Crystal & Symmetry & System & Functional & Density [g/cm³] & Mean distance to the nearest neighbour [Å] & Lattice constant a [Å] & Lattice constant b [Å] & Lattice constant c [Å] & Β of the conventional cell [°] \\
\hline
InGa3AlAs5 & C2, monoclinic & C2-ordered, unlike-pair fraction 40% & GGA-PBEsol & 5.069 & 2.473 & 5.752 & 28.70 & 5.760 & 90.02 \\